PET-OMAD-S (machine-learned potential) run on rhombohedral perovskite cesium germanium triiodide finished: shear modulus (Hill average) = 7.82 GPa, Young's modulus (Hill average) = 19.62 GPa, elastic constant C11 = 27.27 GPa, elastic constant C12 = 8.18 GPa, elastic constant C13 = 8.63 GPa, elastic constant C33 = 17.02 GPa
HSE06@PBE run on Ga2 In1 N3 in R3, rhombohedral, +0.8% uniaxial strain parallel to [0001] finished: theoretical smallest direct gap = 1.865 eV
DFT-PBE run on Cu1 In1 N2 Rb1 in P-4m2, tetragonal finished: magnetic moment = 0.0 μB per atom
HSE06@PBE run on Cd5 S5 Se1 Zn1 in P2, monoclinic, -3% uniaxial strain parallel to [001] finished: theoretical smallest direct gap = 1.938 eV
DFT-PBE run on ZrSiCSn in P3m1 finished: formation energy = 0.5 eV per atom
DFT (LDA) run on Mg1 O2 Zn1 in Ima2, orthorhombic finished: formation energy = -2.3 eV per atom
DFT-r2SCAN run on Hf1 Pd1 in Cmcm, orthorhombic finished: lowest optical phonon at the zone centre (negative if imaginary) = 87.99 cm⁻¹
DFT-r2SCAN run on Ni6 Si6 Zr1 in P6/mmm, hexagonal, -0.75% uniaxial strain parallel to [0001] finished: volume = 12 Å³ per atom
rev-vdW-DF2 run on Ge4 S1 Se2 Te1 in Pm, monoclinic finished: lattice constant a = 4.450 Å, lattice constant b = 3.919 Å, lattice constant c = 11.07 Å, density = 5.230 g/cm³, mean distance to the nearest neighbour = 2.560 Å, β of the conventional cell = 90.64 °
PET-OMAD-S (machine-learned potential) run on Hf1 Sn1 Te4 in Imma, orthorhombic finished: formation energy = -0.4 eV per atom
CHGNet 0.3.0 (machine-learned potential) run on HfMoN2 in P-6m2 finished: volume = 11 Å³ per atom
PET-MAD-S 1.6 (machine-learned potential) run on W3MoSe12 in P4/mmm (remark: without LO-TO splitting) finished: highest zone-center phonon = 286 cm⁻¹
DFT-r2SCAN run on molybdenum ditelluride (MoTe2), two-dimensional structure, under an in-plane biaxial strain of +3% (remark: doubtful) finished: density of states within about 0.2 eV of the Fermi level = 0.169 states/eV per atom
DFT-PBE run on tellurium (Te) in Pm-3m, cubic, [110], [001] shear strain component = +4.5% finished: shear stress = 0.237 GPa
HSEsol run on Sr2RuSnO6 in I4/m finished: largest spin moment on one atom = 1.190 μB
SevenNet-0 (machine-learned potential) run on Sn1 Zr3 in Fm-3m, cubic, +4.5% uniaxial strain parallel to [111] finished: energy relative to the unstrained cell = 8.327 meV/atom, uniaxial stress, positive in tension = 2.543 GPa
DFT-r2SCAN run on Au1 Li2 Sn1 in F-43m, cubic finished: formation energy = -0.6 eV per atom
DFT-r2SCAN run on Ge4 S1 Se1 Te2 in P2/m, monoclinic (remark: doubtful: it includes the strain energy of another functional's geometry) finished: formation energy = 0.0 eV per atom
DFT-PBE run on CaCrAl9 in P63/mmc finished: largest spin moment on one atom = 1.600 μB
MACE-MPA-0 (machine-learned potential) run on Co7 Pd6 Pt1 in P4/mmm, tetragonal finished: bulk modulus = 185 GPa
DFT (LDA) run on Cd1 O6 Sn5 in Cm, monoclinic finished: volume = 17 Å³ per atom
MACE-MPA-0 (machine-learned potential) run on O6 Pb2 Ta1 Zr1 in P4/mmm, tetragonal finished: formation energy = -2.4 eV per atom
DFT-PBE run on LiGaO2 in P4/mmm finished: formation energy = -1.8 eV per atom
PBE+U run on Co1 Li3 O4 Rb2 in Ibam, orthorhombic finished: formation energy = -1.8 eV per atom
PBE+U run on Cd1 Co1 F6 K2 in C2, monoclinic finished: magnetic moment = 0.3 μB per atom
DFT-PBEsol run on Au2 Cd1 Y1 in Fm-3m, cubic (remark: without LO-TO splitting) finished: highest zone-center phonon = 160 cm⁻¹
DFT-r2SCAN run on Fe1 O6 Sr2 Ta1 in P4/mmm, tetragonal, +1% uniaxial strain parallel to [100] finished: density of states within about 0.2 eV of the Fermi level = 0.139 states/eV per atom, spin polarisation near the Fermi level = -66.27 %, largest spin moment on one atom = 4.000 μB, energy relative to the unstrained cell = 1.113 meV/atom, uniaxial stress, positive in tension = 3.006 GPa
DFT-PBE run on NaLiC2 in C2/c, +1.5% biaxial strain in the (001) plane finished: lattice constant a = 6.538 Å, lattice constant b = 6.289 Å, lattice constant c = 6.033 Å, density = 1.463 g/cm³, mean distance to the nearest neighbour = 1.829 Å, shortest distance from Li to its first shell of neighbours = 2.213 Å
SevenNet-0 (machine-learned potential) run on CuZn2O3 in P63mc finished: bulk modulus = 127 GPa
DFT-PBE run on Co1 Fe2 Ni1 in P4/mmm, tetragonal, +1% uniaxial strain parallel to [001] finished: theoretical band gap = 0.0 eV
SevenNet-0 (machine-learned potential) run on Br3 Cl1 Cu1 Mg1, two-dimensional structure finished: formation energy = -1.1 eV per atom
DFT-PBEsol run on wurtzite GaP in P63mc, -0.8% biaxial strain in the (10-10) plane finished: electron effective mass = 0.17 electron masses; vs measured: unstrained GaP (zincblende, F-43m): electron mass = 0.35 m_e (X minimum)